Relaxed structures from a DFT study of an O vacancy holding one H in amorphous In-Ga-Mg oxide (In:Ga:Mg = 1:1:1)

They can include metastable forms and reference structures, such as a clean host or a free molecule. Learned potentials proposed many of the starting structures, and made any amorphous part.

A periodic cell (Ga22HIn22Mg22O87, charge +1), relaxed in r2SCAN:
154
Lattice="12.4219 0 0 0 12.4219 0 0 0 12.4219" pbc="T T T"
In 1.63 1.186 0.073
O 8.853 7.3 0.088
Mg 9.718 9.176 0.068
O 9.511 2.446 0.214
Mg 10.524 0.197 0.435
O 3.518 6.936 0.505
O 11.059 10.664 0.529
O 0.951 6.017 0.694
Mg 7.216 8.079 0.808
O 7.964 9.945 0.77
Ga 8.303 3.644 0.881
O 11.13 8.065 1.189
O 1.389 11.654 1.178
In 5.216 0.972 1.334
O 5.326 8.613 1.259
O 6.029 11.555 1.44
Mg 1.934 7.801 1.477
Mg 5.249 3.937 1.641
O 5.964 5.729 1.741
O 6.878 2.783 1.772
Mg 9.788 6.73 1.819
Ga 4.693 7.034 1.948
O 11.969 3.407 1.992
O 1.766 1.689 2.152
O 8.912 4.861 2.152
Mg 0.555 5.115 2.319
Mg 4.781 10.177 2.356
O 10.95 0.086 2.517
Ga 7.466 10.903 2.481
O 2.5 4.654 2.632
O 2.79 9.508 2.639
In 11.035 10.287 2.576
O 4.477 2.43 2.664
O 8.234 7.603 2.742
Ga 2.223 11.295 2.734
O 11.273 5.97 3.037
O 3.945 11.995 3.01
Ga 2.713 2.912 3.077
In 0.027 1.336 3.153
In 10.473 3.955 3.328
In 7.316 5.827 3.329
O 1.4 7.065 3.319
O 9.111 10.625 3.303
O 7.423 0.29 3.493
Ga 7.297 2.293 3.536
O 6.317 9.879 3.541
O 4.098 7.038 3.64
Mg 9.407 0.209 3.692
O 9.148 2.284 3.701
Ga 12.095 7.359 3.894
O 11.718 9.14 4.137
O 1.162 11.951 4.139
Ga 2.675 5.709 4.234
Mg 2.772 8.446 4.334
O 7.01 4.071 4.429
In 4.18 0.963 4.524
In 7.771 8.777 4.486
O 11.712 2.48 4.704
O 2.636 2.32 4.828
O 6.053 1.805 4.992
O 4.135 4.636 5.075
O 6.814 6.877 5.11
O 9.916 4.537 5.287
O 1.377 4.624 5.427
O 9.383 0.341 5.699
Ga 5.64 3.57 5.689
O 2.744 6.975 5.671
O 11.879 7.042 5.746
In 7.272 0.13 5.762
In 9.746 2.459 5.793
O 3.085 9.748 5.83
In 4.91 6.542 5.946
O 9.107 9.103 5.924
In 1.906 11.498 5.997
Mg 10.94 8.802 6.103
Mg 7.886 4.99 6.245
O 6.739 10.652 6.183
Ga 2.843 3.663 6.345
Mg 4.833 10.604 6.272
O 3.834 12.415 6.327
Mg 0.217 3.077 6.374
Ga 10.755 5.706 6.444
H 11.986 11.156 6.377
O 8.041 3.029 6.851
In 1.233 6.272 6.944
O 4.499 2.845 7.017
O 6.024 4.928 7.004
O 9.121 6.242 6.983
In 10.77 12.189 7.212
O 11.127 2.011 7.311
Mg 8.096 9.877 7.368
O 1.733 2.478 7.554
O 11.975 5.082 7.694
O 4.534 7.591 7.698
O 6.828 0.581 7.8
O 2.783 4.972 7.791
Mg 3.577 1.394 8.01
O 1.839 11.141 8.021
O 10.702 8.291 8.055
In 3.083 9.216 8.062
O 4.893 10.283 8.219
O 9.342 11.148 8.227
Ga 7.632 2.173 8.405
Ga 9.112 7.321 8.422
O 1.679 7.732 8.395
Ga 5.088 4.084 8.521
O 7.624 8.339 8.503
Ga 5.847 11.748 8.819
Mg 3.367 6.397 9.044
O 11.678 0.249 9.14
Ga 10.967 2.019 9.173
In 5.852 7.755 9.303
O 6.379 3.021 9.444
In 1.694 3.699 9.446
Ga 0.728 11.621 9.395
O 4.502 0.379 9.531
O 9.131 1.908 9.497
O 3.676 3.007 9.489
O 5.143 5.625 9.613
Mg 11.376 5.423 9.688
O 9.472 6.04 9.693
Ga 11.252 8.805 9.697
O 7.149 10.994 9.911
O 11.85 3.43 9.957
O 0.213 9.953 10.039
Ga 9.064 11.098 10.021
O 3.591 8.18 10.213
O 1.984 5.67 10.327
Mg 1.536 7.752 10.411
O 11.959 7.251 10.489
O 9.792 9.48 10.569
In 4.945 2.18 10.885
O 1.711 11.963 10.911
Mg 3.656 11.786 11.001
Mg 8.365 1.547 11.291
Mg 5.911 5.428 11.443
O 6.108 7.506 11.396
Ga 9.095 5.856 11.46
O 9.048 12.161 11.525
O 4.756 10.345 11.636
O 1.518 3.246 11.751
O 6.483 1.082 11.876
O 7.721 4.662 11.859
Ga 4.527 8.492 11.855
In 6.758 11.194 11.936
O 10.856 5.307 12.015
In 0.562 10.449 12.145
O 12.001 1.232 12.187
O 4.607 4.053 12.218
In 2.631 5.014 12.21
O 3.741 0.958 12.26
In 11.631 3.279 12.26
O 1.192 8.512 12.256
Ga 12.023 7.011 12.361

A periodic cell (Ga22HIn22Mg22O87, charge +1), relaxed in HSE06:
154
Lattice="12.4219 0 0 0 12.4219 0 0 0 12.4219" pbc="T T T"
In 1.629 1.188 0.067
O 8.844 7.301 0.093
Mg 9.719 9.172 0.07
O 9.505 2.474 0.192
Mg 10.548 0.164 0.426
O 3.519 6.925 0.503
O 11.086 10.644 0.546
O 0.954 6.01 0.685
Mg 7.219 8.089 0.818
O 7.957 9.955 0.767
Ga 8.303 3.658 0.881
O 11.123 8.043 1.17
O 1.416 11.653 1.164
In 5.182 0.96 1.328
O 5.326 8.6 1.259
Mg 1.937 7.785 1.474
O 6.038 11.572 1.452
Mg 5.269 3.922 1.613
O 6.895 2.79 1.784
O 5.949 5.714 1.77
Mg 9.78 6.733 1.824
Ga 4.686 7.024 1.945
O 11.94 3.414 1.98
O 1.751 1.702 2.144
O 8.912 4.863 2.163
Mg 0.535 5.111 2.301
Mg 4.791 10.173 2.356
O 10.952 0.081 2.516
Ga 7.469 10.917 2.491
O 4.468 2.437 2.63
O 2.808 9.519 2.646
In 11.021 10.292 2.585
O 2.457 4.651 2.663
Ga 2.235 11.298 2.73
O 8.225 7.589 2.751
O 11.272 5.97 3.042
O 3.951 12.016 3.005
In 0.017 1.337 3.121
Ga 2.712 2.913 3.073
In 10.47 3.962 3.335
In 7.305 5.818 3.335
O 1.391 7.083 3.321
O 9.114 10.646 3.291
O 7.435 0.301 3.517
Ga 7.308 2.294 3.542
O 6.328 9.886 3.539
O 4.073 7.032 3.626
Mg 9.414 0.217 3.701
O 9.157 2.292 3.715
Ga 12.094 7.357 3.9
O 11.683 9.13 4.125
O 1.183 11.942 4.142
Ga 2.663 5.716 4.236
Mg 2.785 8.445 4.33
O 7.03 4.072 4.448
In 4.173 0.967 4.528
In 7.745 8.752 4.479
O 11.727 2.452 4.682
O 2.654 2.333 4.824
O 6.039 1.813 4.984
O 4.135 4.65 5.085
O 6.766 6.894 5.08
O 9.966 4.515 5.308
O 1.375 4.62 5.459
O 9.381 0.346 5.71
Ga 5.633 3.579 5.679
O 2.739 6.972 5.673
O 11.875 7.047 5.748
In 7.277 0.146 5.77
In 9.773 2.449 5.794
O 3.102 9.743 5.834
O 9.074 9.103 5.907
In 4.902 6.536 5.957
In 1.914 11.474 5.991
Mg 10.903 8.788 6.092
O 6.723 10.686 6.2
O 3.814 0.001 6.32
Mg 0.262 3.012 6.325
Mg 7.906 4.944 6.268
Mg 4.825 10.628 6.29
Ga 2.851 3.683 6.358
H 11.954 11.149 6.369
Ga 10.768 5.707 6.461
O 8.079 3.011 6.862
O 4.502 2.858 7.018
O 6.036 4.92 6.999
O 9.12 6.239 6.967
In 1.235 6.274 6.96
In 10.758 12.173 7.22
O 11.152 2.001 7.297
Mg 8.084 9.878 7.359
O 1.749 2.489 7.561
O 11.976 5.152 7.739
O 4.548 7.592 7.702
O 6.826 0.591 7.804
O 2.789 4.983 7.798
Mg 3.583 1.411 8.009
O 1.808 11.106 8.001
O 10.679 8.312 8.055
In 3.095 9.207 8.056
O 4.87 10.308 8.226
O 9.325 11.148 8.234
Ga 7.645 2.171 8.414
Ga 9.104 7.32 8.406
O 1.699 7.734 8.398
Ga 5.1 4.08 8.519
O 7.616 8.336 8.498
Ga 5.847 11.757 8.819
Mg 3.374 6.401 9.048
O 11.686 0.248 9.121
Ga 10.979 2.018 9.157
In 5.863 7.724 9.302
O 6.383 3.017 9.443
In 1.703 3.704 9.444
Ga 0.726 11.608 9.389
O 4.5 0.386 9.529
O 9.144 1.906 9.499
O 3.685 3.015 9.49
O 5.158 5.624 9.603
Mg 11.368 5.425 9.702
O 9.466 6.057 9.693
Ga 11.245 8.801 9.698
O 11.862 3.422 9.949
O 7.138 11.02 9.934
Ga 9.053 11.087 10.029
O 0.188 9.962 10.055
O 3.599 8.179 10.218
O 1.997 5.663 10.326
Mg 1.546 7.741 10.413
O 11.965 7.254 10.487
O 9.788 9.476 10.574
In 4.95 2.175 10.875
O 1.71 11.958 10.901
Mg 3.653 11.788 10.995
Mg 8.375 1.532 11.297
Mg 5.906 5.431 11.437
O 6.103 7.505 11.389
Ga 9.091 5.866 11.457
O 9.07 12.158 11.525
O 1.521 3.245 11.745
O 4.746 10.352 11.659
O 6.474 1.084 11.882
O 7.715 4.684 11.871
Ga 4.53 8.492 11.852
In 6.739 11.192 11.949
O 10.857 5.301 11.986
In 0.582 10.44 12.148
O 3.734 0.965 12.245
O 12.006 1.238 12.211
O 4.604 4.06 12.207
In 2.631 5.01 12.199
In 11.617 3.274 12.251
O 1.201 8.51 12.258
Ga 12.023 7.002 12.353

A periodic cell (Ga22HIn22Mg22O87, net moment 1 μB), relaxed in r2SCAN:
154
Lattice="12.4219 0 0 0 12.4219 0 0 0 12.4219" pbc="T T T"
In 1.741 1.23 0.011
O 9.504 2.538 0.139
O 8.856 7.346 0.113
O 12.073 1.232 0.15
Mg 9.811 9.214 0.182
Mg 10.503 0.113 0.393
O 3.53 6.951 0.523
O 0.974 5.995 0.676
O 11.211 10.662 0.655
Mg 7.225 8.146 0.818
O 7.977 10.031 0.795
O 2.005 11.549 0.784
Ga 8.276 3.687 0.86
O 11.177 7.997 1.157
In 5.393 1.109 1.306
O 5.322 8.657 1.286
Mg 1.911 7.802 1.478
O 5.941 11.597 1.475
Mg 5.145 3.992 1.731
O 6.831 2.839 1.783
O 5.934 5.755 1.779
Mg 9.798 6.756 1.831
O 11.944 3.489 1.925
Ga 4.683 7.083 1.981
O 1.781 1.62 2.121
O 8.894 4.878 2.155
Mg 0.559 5.155 2.324
O 10.589 0.228 2.361
Mg 4.726 10.204 2.417
Ga 7.448 10.95 2.5
O 2.722 9.419 2.603
Ga 2.134 11.225 2.581
In 12.25 1.367 2.694
O 4.451 2.39 2.73
O 2.499 4.597 2.664
O 8.242 7.644 2.733
In 11.182 10.554 2.791
Ga 2.647 2.842 3.107
O 11.247 5.96 3.051
In 10.464 3.969 3.331
In 7.312 5.886 3.335
O 1.362 6.995 3.321
O 3.767 11.83 3.266
O 9.094 10.648 3.373
O 0.551 11.671 3.402
O 7.329 0.344 3.475
O 6.314 9.895 3.535
Ga 7.256 2.364 3.572
Mg 9.283 0.272 3.712
O 9.087 2.343 3.737
O 4.078 7.025 3.671
Ga 12.062 7.343 3.924
O 11.63 9.083 4.185
Ga 2.635 5.677 4.265
Mg 2.738 8.433 4.341
O 6.981 4.127 4.437
O 11.701 2.369 4.482
In 7.826 8.851 4.468
In 4.168 0.951 4.555
O 2.536 2.261 4.874
O 6.032 1.849 5.019
O 4.115 4.626 5.105
O 6.805 6.938 5.097
O 9.98 4.513 5.326
O 1.374 4.568 5.458
O 9.336 0.357 5.711
Ga 5.633 3.601 5.716
O 2.705 6.956 5.684
In 7.227 0.185 5.811
In 9.828 2.446 5.782
O 11.881 7.01 5.777
O 3.139 9.735 5.816
In 4.911 6.574 5.923
In 1.974 11.532 5.95
Mg 0.513 2.629 5.99
O 9.097 9.043 5.981
Mg 10.948 8.803 6.132
O 6.777 10.671 6.143
Mg 7.914 4.97 6.25
Mg 4.878 10.59 6.258
Ga 2.866 3.699 6.418
H 11.772 10.891 6.383
O 3.969 12.42 6.394
Ga 10.785 5.672 6.518
O 8.075 3.003 6.816
O 6.046 4.951 7.013
O 9.13 6.225 6.998
In 1.204 6.264 6.985
O 4.52 2.869 7.054
O 11.284 1.917 7.173
In 10.727 12.076 7.175
Mg 8.065 9.866 7.369
O 1.798 2.44 7.561
O 4.536 7.578 7.695
O 6.809 0.585 7.85
O 2.773 4.984 7.824
O 11.961 5.24 7.86
Mg 3.623 1.38 8.037
In 3.091 9.223 8.028
O 1.872 11.065 7.999
O 10.686 8.345 8.094
O 4.966 10.228 8.218
O 9.262 11.15 8.242
Ga 7.658 2.175 8.38
Ga 9.111 7.341 8.409
O 1.708 7.736 8.406
O 7.621 8.357 8.537
Ga 5.129 4.117 8.55
Ga 5.837 11.725 8.864
Ga 11.031 2.002 9.025
Mg 3.384 6.412 9.048
O 11.649 0.204 9.085
In 5.827 7.832 9.325
Ga 0.756 11.638 9.319
O 9.198 1.932 9.405
O 6.433 3.041 9.444
In 1.697 3.702 9.418
O 3.713 3.041 9.507
O 4.514 0.36 9.59
O 5.159 5.651 9.64
O 9.446 6.08 9.704
Ga 11.271 8.828 9.73
Mg 11.346 5.436 9.756
O 11.861 3.361 9.942
O 7.146 10.989 9.968
Ga 9.059 11.067 10.036
O 0.237 9.999 10.057
O 3.624 8.177 10.22
O 2.001 5.674 10.327
Mg 1.558 7.748 10.402
O 11.985 7.267 10.477
O 9.85 9.514 10.66
O 1.716 12.186 10.758
In 5.006 2.187 10.861
Mg 3.612 11.812 11.129
Mg 8.443 1.572 11.216
O 6.114 7.55 11.427
Mg 5.886 5.488 11.494
Ga 9.077 5.915 11.466
O 9.132 12.202 11.466
O 4.759 10.347 11.608
O 1.509 3.248 11.707
O 6.587 1.107 11.861
O 7.694 4.733 11.871
O 10.864 5.305 11.928
Ga 4.514 8.505 11.885
In 6.708 11.207 11.968
In 0.632 10.458 12.124
In 11.62 3.275 12.218
In 2.645 5.015 12.194
O 1.227 8.503 12.229
O 3.864 1.059 12.276
O 4.605 4.081 12.265
Ga 12.047 6.991 12.332

A periodic cell (Ga22HIn22Mg22O87, net moment 1 μB), relaxed in HSE06:
154
Lattice="12.4219 0 0 0 12.4219 0 0 0 12.4219" pbc="T T T"
In 1.73 1.224 0.003
O 12.07 1.244 0.108
O 9.494 2.563 0.124
O 8.846 7.344 0.12
Mg 9.814 9.209 0.187
Mg 10.537 0.093 0.393
O 3.534 6.951 0.522
O 0.979 5.984 0.669
O 11.227 10.646 0.68
Mg 7.228 8.15 0.829
O 7.967 10.035 0.791
O 1.966 11.557 0.795
Ga 8.273 3.697 0.859
O 11.174 7.973 1.131
In 5.379 1.115 1.285
O 5.326 8.649 1.291
Mg 1.915 7.793 1.478
O 5.958 11.622 1.487
Mg 5.168 3.985 1.71
O 6.841 2.83 1.785
O 5.924 5.748 1.811
Mg 9.793 6.758 1.833
O 11.918 3.49 1.92
Ga 4.678 7.08 1.983
O 1.762 1.647 2.104
O 8.888 4.876 2.164
Mg 0.543 5.152 2.315
O 10.614 0.249 2.359
Mg 4.739 10.21 2.418
Ga 7.465 10.961 2.503
O 2.729 9.427 2.606
Ga 2.135 11.226 2.586
In 12.259 1.382 2.717
O 4.447 2.395 2.697
O 2.466 4.599 2.686
O 8.241 7.631 2.745
In 11.194 10.576 2.807
Ga 2.654 2.846 3.096
O 11.244 5.963 3.057
In 10.459 3.977 3.335
In 7.309 5.878 3.344
O 1.351 7.007 3.321
O 3.768 11.842 3.26
O 9.114 10.673 3.354
O 0.559 11.674 3.416
O 7.352 0.352 3.499
O 6.333 9.908 3.528
Ga 7.264 2.358 3.574
Mg 9.302 0.283 3.709
O 9.095 2.351 3.746
O 4.053 7.024 3.662
Ga 12.058 7.348 3.926
O 11.604 9.081 4.177
Ga 2.623 5.686 4.265
Mg 2.746 8.437 4.34
O 6.991 4.122 4.445
O 11.714 2.382 4.489
In 7.806 8.833 4.461
In 4.156 0.949 4.556
O 2.556 2.272 4.86
O 6.016 1.848 5.008
O 4.114 4.644 5.112
O 6.757 6.96 5.063
O 9.995 4.504 5.334
O 1.377 4.573 5.475
O 9.343 0.359 5.715
Ga 5.622 3.606 5.699
O 2.697 6.959 5.685
In 7.239 0.189 5.802
In 9.845 2.44 5.779
O 11.875 7.019 5.778
O 3.15 9.735 5.823
In 4.902 6.569 5.925
Mg 0.507 2.648 6.007
O 9.069 9.043 5.968
In 1.973 11.512 5.979
Mg 10.918 8.801 6.123
O 6.761 10.694 6.153
Mg 7.932 4.92 6.27
Mg 4.869 10.614 6.276
O 3.943 0.009 6.393
Ga 2.863 3.71 6.422
H 11.76 10.897 6.381
Ga 10.782 5.682 6.514
O 8.105 2.982 6.827
O 4.518 2.883 7.048
O 6.057 4.94 7.001
O 9.12 6.217 6.992
In 1.205 6.269 6.991
O 11.281 1.919 7.176
In 10.714 12.071 7.187
Mg 8.054 9.867 7.363
O 1.803 2.454 7.565
O 4.55 7.573 7.694
O 6.817 0.584 7.84
O 2.763 4.989 7.83
O 11.954 5.262 7.855
Mg 3.627 1.397 8.027
In 3.106 9.208 8.027
O 1.852 11.02 8.008
O 10.668 8.353 8.095
O 4.951 10.25 8.222
O 9.256 11.141 8.253
Ga 7.674 2.162 8.387
Ga 9.101 7.341 8.399
O 1.726 7.73 8.41
Ga 5.147 4.108 8.54
O 7.61 8.353 8.536
Ga 5.845 11.732 8.858
Ga 11.038 1.998 9.027
Mg 3.391 6.407 9.046
O 11.667 0.206 9.063
In 5.835 7.791 9.325
Ga 0.755 11.623 9.33
O 9.206 1.921 9.415
O 6.438 3.029 9.435
In 1.714 3.702 9.426
O 3.728 3.046 9.502
O 4.518 0.367 9.578
O 5.175 5.644 9.625
Mg 11.338 5.434 9.746
O 9.443 6.095 9.706
Ga 11.265 8.818 9.734
O 11.869 3.362 9.934
O 7.14 11.018 9.99
Ga 9.054 11.056 10.049
O 0.206 10.008 10.083
O 3.641 8.171 10.216
O 2.022 5.665 10.332
Mg 1.573 7.727 10.405
O 11.995 7.26 10.47
O 9.845 9.502 10.666
In 5.01 2.173 10.842
O 1.724 12.177 10.756
Mg 3.615 11.817 11.11
Mg 8.456 1.55 11.23
O 6.107 7.543 11.422
Mg 5.882 5.485 11.485
Ga 9.075 5.922 11.466
O 9.166 12.197 11.469
O 4.742 10.348 11.635
O 1.522 3.243 11.694
O 6.58 1.105 11.856
O 7.689 4.752 11.88
O 10.863 5.299 11.912
Ga 4.514 8.496 11.885
In 6.683 11.193 11.98
In 0.636 10.434 12.136
In 11.607 3.27 12.212
In 2.646 5.008 12.193
O 1.24 8.493 12.226
O 3.859 1.061 12.26
O 4.602 4.092 12.262
Ga 12.047 6.968 12.321

A periodic cell (Ga22HIn22Mg22O87, charge -1), relaxed in r2SCAN:
154
Lattice="12.4219 0 0 0 12.4219 0 0 0 12.4219" pbc="T T T"
O 9.502 2.54 0.124
O 8.851 7.335 0.113
O 12.066 1.226 0.159
Mg 9.799 9.201 0.163
Mg 10.469 0.122 0.37
O 3.526 6.97 0.54
O 11.18 10.669 0.595
O 0.971 6.009 0.686
O 2.11 11.519 0.689
Mg 7.224 8.146 0.811
O 7.994 10.019 0.793
Ga 8.273 3.678 0.869
O 11.159 8.012 1.17
O 5.335 8.645 1.299
In 5.275 1.039 1.399
Mg 1.922 7.825 1.502
O 5.987 11.581 1.467
Mg 5.195 3.982 1.68
O 6.845 2.822 1.786
O 5.939 5.757 1.798
Mg 9.791 6.752 1.837
O 11.926 3.491 1.913
Ga 4.686 7.076 1.999
O 1.775 1.641 2.107
O 8.897 4.873 2.158
O 10.51 0.236 2.323
Mg 0.544 5.155 2.324
Mg 4.743 10.21 2.4
Ga 7.462 10.939 2.504
Ga 2.168 11.275 2.521
In 12.221 1.337 2.634
O 2.763 9.471 2.624
O 4.451 2.459 2.721
O 2.46 4.615 2.682
O 8.24 7.639 2.74
In 11.148 10.534 2.732
Ga 2.656 2.856 3.098
O 11.244 5.96 3.057
O 0.493 11.67 3.118
O 3.835 11.987 3.065
In 10.463 3.955 3.335
O 1.355 7.035 3.325
In 7.313 5.884 3.354
O 9.091 10.632 3.386
O 7.317 0.331 3.507
O 6.307 9.906 3.539
Ga 7.244 2.353 3.576
Mg 9.27 0.26 3.73
O 9.077 2.337 3.749
O 4.052 7.035 3.674
Ga 12.053 7.356 3.922
O 11.618 9.095 4.168
Ga 2.617 5.697 4.276
Mg 2.755 8.47 4.363
O 11.708 2.328 4.457
O 6.995 4.127 4.453
In 7.805 8.851 4.479
In 4.104 0.898 4.628
O 2.555 2.302 4.876
O 5.992 1.859 5
O 4.107 4.659 5.125
O 6.764 6.971 5.081
O 9.995 4.491 5.335
O 1.371 4.583 5.465
O 9.318 0.337 5.725
Ga 5.607 3.607 5.7
O 2.689 6.979 5.699
In 7.179 0.187 5.821
In 9.854 2.417 5.776
O 11.871 7.013 5.774
O 3.202 9.749 5.832
Mg 0.574 2.481 5.947
In 4.907 6.575 5.953
O 9.105 8.995 5.969
In 1.937 11.615 5.958
Mg 10.957 8.812 6.128
O 6.811 10.645 6.151
Mg 7.93 4.904 6.266
Mg 4.919 10.558 6.317
Ga 2.851 3.714 6.434
H 11.688 10.774 6.435
Ga 10.781 5.671 6.519
O 4.176 12.41 6.481
O 8.103 2.961 6.821
O 6.066 4.935 7.004
O 9.115 6.195 7
In 1.194 6.257 6.994
O 4.516 2.887 7.066
O 11.306 1.877 7.164
In 10.735 12.058 7.169
Mg 8.116 9.859 7.354
O 1.811 2.436 7.566
O 4.518 7.576 7.717
O 2.755 4.99 7.845
O 6.845 0.554 7.884
O 11.943 5.258 7.875
In 3.042 9.204 7.957
O 1.926 11.046 8.031
Mg 3.664 1.369 8.059
O 10.672 8.329 8.093
O 9.268 11.15 8.249
O 5.02 10.138 8.3
Ga 7.681 2.152 8.389
Ga 9.091 7.322 8.406
O 1.679 7.731 8.416
O 7.628 8.369 8.519
Ga 5.149 4.108 8.556
Ga 5.843 11.71 8.885
Ga 11.053 1.983 9.019
O 11.655 0.182 9.085
Mg 3.415 6.415 9.07
In 5.776 8.117 9.318
Ga 0.778 11.632 9.307
O 9.221 1.931 9.417
O 6.452 3.016 9.449
In 1.717 3.701 9.422
O 3.719 3 9.518
O 4.528 0.329 9.625
O 5.144 5.622 9.624
O 9.446 6.072 9.707
Ga 11.274 8.826 9.718
Mg 11.351 5.443 9.767
O 11.869 3.351 9.939
O 7.143 10.927 9.975
Ga 9.05 11.049 10.033
O 0.239 10 10.062
O 3.604 8.192 10.249
O 2.004 5.683 10.339
Mg 1.561 7.761 10.409
O 11.984 7.275 10.489
O 9.846 9.5 10.648
O 1.709 12.243 10.733
In 5.02 2.184 10.888
Mg 8.416 1.587 11.215
Mg 3.586 11.796 11.184
Mg 5.898 5.516 11.422
O 6.11 7.588 11.39
Ga 9.078 5.904 11.468
O 9.085 12.201 11.455
O 4.781 10.347 11.625
O 1.5 3.266 11.716
O 6.573 1.107 11.894
O 7.688 4.73 11.877
O 10.866 5.307 11.927
Ga 4.512 8.505 11.909
In 6.738 11.244 11.97
In 0.623 10.48 12.123
In 11.615 3.28 12.21
O 4.612 4.115 12.242
In 2.649 5.032 12.203
O 3.852 1.078 12.286
Ga 12.059 7.024 12.346
O 1.204 8.513 12.254
In 1.736 1.248 12.418

A periodic cell (Ga22HIn22Mg22O87, charge -1), relaxed in HSE06:
154
Lattice="12.4219 0 0 0 12.4219 0 0 0 12.4219" pbc="T T T"
O 12.064 1.239 0.139
O 9.495 2.571 0.106
O 8.839 7.338 0.12
Mg 9.801 9.198 0.172
Mg 10.504 0.098 0.375
O 3.53 6.967 0.54
O 11.198 10.65 0.629
O 0.977 5.989 0.678
O 2.066 11.525 0.704
Mg 7.225 8.154 0.824
O 7.98 10.03 0.792
Ga 8.274 3.696 0.864
O 11.158 7.983 1.14
O 5.335 8.64 1.303
In 5.276 1.057 1.368
Mg 1.924 7.808 1.503
O 5.99 11.61 1.482
Mg 5.216 3.983 1.656
O 6.859 2.822 1.786
O 5.931 5.755 1.828
Mg 9.787 6.755 1.839
O 11.901 3.494 1.907
Ga 4.68 7.075 2
O 1.761 1.665 2.089
O 8.893 4.876 2.167
O 10.53 0.256 2.324
Mg 0.532 5.149 2.316
Mg 4.748 10.217 2.404
Ga 7.471 10.957 2.509
Ga 2.161 11.272 2.53
In 12.23 1.351 2.647
O 2.763 9.475 2.628
O 4.451 2.467 2.675
O 2.433 4.611 2.703
O 8.24 7.63 2.752
In 11.156 10.56 2.758
Ga 2.668 2.854 3.086
O 11.241 5.961 3.063
O 0.497 11.681 3.144
O 3.819 11.983 3.088
In 10.459 3.964 3.339
O 1.343 7.04 3.323
In 7.31 5.881 3.363
O 9.103 10.657 3.37
O 7.338 0.343 3.524
O 6.323 9.918 3.531
Ga 7.252 2.353 3.576
Mg 9.285 0.275 3.728
O 4.028 7.035 3.664
O 9.085 2.348 3.758
Ga 12.05 7.358 3.925
O 11.591 9.09 4.16
Ga 2.605 5.701 4.276
Mg 2.763 8.473 4.366
O 11.721 2.336 4.46
O 7.003 4.126 4.459
In 7.789 8.84 4.47
In 4.096 0.888 4.641
O 2.576 2.304 4.862
O 5.98 1.859 4.988
O 6.72 6.994 5.048
O 4.108 4.673 5.13
O 10.01 4.482 5.342
O 1.378 4.583 5.478
O 9.325 0.341 5.727
Ga 5.6 3.611 5.685
O 2.68 6.979 5.697
In 7.193 0.194 5.814
In 9.873 2.413 5.774
O 11.864 7.021 5.775
O 3.207 9.749 5.843
In 4.9 6.571 5.949
Mg 0.582 2.474 5.953
O 9.077 9 5.959
In 1.919 11.611 5.991
Mg 10.927 8.811 6.121
O 6.794 10.67 6.16
Mg 7.947 4.864 6.283
Mg 4.907 10.578 6.339
Ga 2.85 3.724 6.439
H 11.667 10.773 6.43
O 4.161 -0.001 6.491
Ga 10.778 5.68 6.515
O 8.132 2.943 6.831
O 6.077 4.927 6.99
O 9.107 6.192 6.994
In 1.194 6.258 6.998
O 4.516 2.902 7.06
O 11.304 1.869 7.166
In 10.722 12.051 7.179
Mg 8.101 9.864 7.351
O 1.82 2.444 7.569
O 4.522 7.57 7.707
O 2.744 4.992 7.85
O 6.85 0.555 7.873
O 11.937 5.279 7.87
Mg 3.675 1.384 8.048
In 3.051 9.191 7.953
O 1.911 11.002 8.048
O 10.656 8.339 8.097
O 5.022 10.138 8.31
O 9.262 11.143 8.261
Ga 7.695 2.14 8.394
Ga 9.081 7.325 8.396
O 1.696 7.721 8.418
Ga 5.168 4.106 8.546
O 7.618 8.37 8.52
Ga 5.853 11.71 8.877
Ga 11.059 1.976 9.02
O 11.671 0.18 9.066
Mg 3.417 6.409 9.064
In 5.774 8.076 9.309
Ga 0.779 11.617 9.323
O 9.228 1.919 9.425
O 6.457 3.009 9.439
In 1.733 3.697 9.427
O 3.736 3.008 9.512
O 4.537 0.333 9.611
O 5.162 5.629 9.603
O 9.442 6.09 9.708
Ga 11.268 8.816 9.725
Mg 11.34 5.44 9.756
O 11.875 3.348 9.931
O 7.143 10.967 10.001
Ga 9.05 11.043 10.048
O 0.212 10.007 10.093
O 3.618 8.185 10.244
O 2.024 5.67 10.341
Mg 1.575 7.736 10.41
O 11.994 7.266 10.48
O 9.845 9.494 10.658
O 1.721 12.244 10.73
In 5.026 2.167 10.864
Mg 8.434 1.563 11.229
Mg 3.59 11.803 11.159
Mg 5.893 5.519 11.408
O 6.103 7.588 11.381
Ga 9.076 5.917 11.466
O 9.128 12.199 11.461
O 1.512 3.258 11.7
O 4.759 10.35 11.652
O 6.57 1.102 11.887
O 7.682 4.755 11.885
O 10.864 5.302 11.909
Ga 4.51 8.499 11.908
In 6.707 11.227 11.984
In 0.625 10.444 12.142
In 11.605 3.276 12.204
O 4.611 4.129 12.233
In 2.651 5.022 12.199
O 3.85 1.078 12.269
Ga 12.06 6.994 12.333
O 1.217 8.493 12.251
In 1.729 1.241 12.41
